Computed values

Formula & Space group & Case & Functional & Result \\
\hline
Ca3Zn4 & Immm & (010) surface, 4.4 Å film & MACE-MPA-0 (machine-learned potential) & specific surface energy 0.71 J/m^2 \\
CoTi2S4 & C2/m & (010) surface, 6.6 Å film & DFT-r2SCAN & work function 4.85 eV \\